Simulation summary

## ZnPdF6 [R-3], T = 300 K
DFT-r2SCAN results
lattice thermal conductivity κ_L of an individual 100 nm crystallite along the a axis: 4.6 W/(m K)
phonon thermal conductivity in the b direction inside one 100 nm grain: 4.6 W/(m K)
lattice thermal conductivity κ_L of an individual 100 nm crystallite along the c axis: 6.5 W/(m K)

## BaGa(BO3)F2 [P6_3/m], T = 300 K
DFT-r2SCAN results
lattice thermal conductivity κ_L of an individual 100 nm crystallite along the a axis: 2.0 W/(m K)
phonon thermal conductivity in the b direction inside one 100 nm grain: 2.0 W/(m K)
lattice thermal conductivity κ_L of an individual 100 nm crystallite along the c axis: 1.8 W/(m K)

## Sr3Al3Ge2SbO14 [P321], T = 600 K
DFT-r2SCAN results
lattice thermal conductivity κ_L of an individual 100 nm crystallite along the a axis: 1.4 W/(m K)
phonon thermal conductivity in the b direction inside one 100 nm grain: 1.4 W/(m K)
lattice thermal conductivity κ_L of an individual 100 nm crystallite along the c axis: 1.7 W/(m K)

## KPrTe2 [R-3m], T = 300 K
r2SCAN+rVV10 results
lattice thermal conductivity κ_L of an individual 100 nm crystallite along the a axis: 2.7 W/(m K)
phonon thermal conductivity in the b direction inside one 100 nm grain: 2.7 W/(m K)
lattice thermal conductivity κ_L of an individual 100 nm crystallite along the c axis: 1.4 W/(m K)

## WMoSe3S [P3m1], at 300 K
r2SCAN+rVV10 results
lattice thermal conductivity κ_L of an individual 100 nm crystallite along the a axis: 26 W/(m K)
phonon thermal conductivity in the b direction inside one 100 nm grain: 26 W/(m K)
lattice thermal conductivity κ_L of an individual 100 nm crystallite along the c axis: 0.39 W/(m K)

## Mg2MnIn3S8 [C2/m], T = 600 K
DFT-r2SCAN results
lattice thermal conductivity κ_L of an individual 100 nm crystallite along the a axis: 1.3 W/(m K)
phonon thermal conductivity in the b direction inside one 100 nm grain: 1.7 W/(m K)
lattice thermal conductivity κ_L of an individual 100 nm crystallite along the c axis: 1.5 W/(m K)

## La2Si2O7 (lanthanum pyrosilicate) [P1], T = 600 K
DFT-r2SCAN results
lattice thermal conductivity κ_L of an individual 100 nm crystallite along the a axis: 1.3 W/(m K)
phonon thermal conductivity in the b direction inside one 100 nm grain: 1.2 W/(m K)
lattice thermal conductivity κ_L of an individual 100 nm crystallite along the c axis: 1.0 W/(m K)

## Cu2PO4 [P-1], T = 300 K
DFT-r2SCAN results
lattice thermal conductivity κ_L of an individual 100 nm crystallite along the a axis: 2.1 W/(m K)
phonon thermal conductivity in the b direction inside one 100 nm grain: 0.99 W/(m K)
lattice thermal conductivity κ_L of an individual 100 nm crystallite along the c axis: 1.0 W/(m K)

## Rb2MgTe2 [Ibam], T = 300 K
r2SCAN+rVV10 results
lattice thermal conductivity κ_L of an individual 100 nm crystallite along the a axis: 0.51 W/(m K)
phonon thermal conductivity in the b direction inside one 100 nm grain: 0.43 W/(m K)
lattice thermal conductivity κ_L of an individual 100 nm crystallite along the c axis: 0.97 W/(m K)

## alpha-cobaltous sulfate, T = 300 K
r2SCAN+U results
lattice thermal conductivity κ_L of an individual 100 nm crystallite along the a axis: 6.5 W/(m K)
phonon thermal conductivity in the b direction inside one 100 nm grain: 3.9 W/(m K)
lattice thermal conductivity κ_L of an individual 100 nm crystallite along the c axis: 4.4 W/(m K)

## EuSnTeO6 [P312], T = 600 K
DFT-r2SCAN results
lattice thermal conductivity κ_L of an individual 100 nm crystallite along the a axis: 2.7 W/(m K)
phonon thermal conductivity in the b direction inside one 100 nm grain: 2.7 W/(m K)
lattice thermal conductivity κ_L of an individual 100 nm crystallite along the c axis: 1.5 W/(m K)

## IrSi3As2 [P1], T = 300 K
DFT-r2SCAN results
lattice thermal conductivity κ_L of an individual 100 nm crystallite along the a axis: 7.2 W/(m K)
phonon thermal conductivity in the b direction inside one 100 nm grain: 8.3 W/(m K)
lattice thermal conductivity κ_L of an individual 100 nm crystallite along the c axis: 6.2 W/(m K)

## SbAsTe3 [C2/m], at 300 K
r2SCAN+rVV10 results
lattice thermal conductivity κ_L of an individual 100 nm crystallite along the a axis: 0.49 W/(m K)
phonon thermal conductivity in the b direction inside one 100 nm grain: 1.5 W/(m K)
lattice thermal conductivity κ_L of an individual 100 nm crystallite along the c axis: 0.87 W/(m K)

## K6CdO4 [P6_3mc], T = 300 K
DFT-r2SCAN results
lattice thermal conductivity κ_L of an individual 100 nm crystallite along the a axis: 1.2 W/(m K)
phonon thermal conductivity in the b direction inside one 100 nm grain: 1.2 W/(m K)
lattice thermal conductivity κ_L of an individual 100 nm crystallite along the c axis: 1.4 W/(m K)

## NASICON-type magnesium titanium phosphate, T = 600 K
DFT-r2SCAN results
lattice thermal conductivity κ_L of an individual 100 nm crystallite along the a axis: 1.9 W/(m K)
phonon thermal conductivity in the b direction inside one 100 nm grain: 1.9 W/(m K)
lattice thermal conductivity κ_L of an individual 100 nm crystallite along the c axis: 1.5 W/(m K)

## BaAs2O6 [P-31m], at 300 K
DFT-r2SCAN results
lattice thermal conductivity κ_L of an individual 100 nm crystallite along the a axis: 10 W/(m K)
phonon thermal conductivity in the b direction inside one 100 nm grain: 10 W/(m K)
lattice thermal conductivity κ_L of an individual 100 nm crystallite along the c axis: 3.2 W/(m K)